Computed values

Task: estimate the HSE06 ΔSCF on r2SCAN geometries result for an O atom (neighbours Ga at 1.82 Å (which has 4 O), Zn at 1.89 Å (3 O), In at 2.23 Å (6 O); 2.67 Å from the defect) at an O vacancy (charge 0; the missing O was bonded to 1 Ga and 2 Zn; nearest metals Zn at 1.5 Å, Ga at 1.7 Å, Zn at 1.9 Å, Zn at 3.2 Å and Zn at 3.5 Å) in a-InGaZnO₄ (cooling rate 3 K/ps) (remark: not checked against measurements; a learned potential made the glass).
Answer: core-level O 1s binding-energy shift (relative to its element's mean in the defect-free film) -0.23 eV

Task: estimate the r2SCAN+rVV10 result for MoOCl4 adsorbed on dried amorphous SiO2, with strained, exposed Si and 1.4 free OH per nm² (1.45 nm² cell) (remark: not checked against measurements; one patch of a glass that a learned potential made; the slab has a lower form).
Answer: molecular adsorption energy (negative if bound) -0.87 eV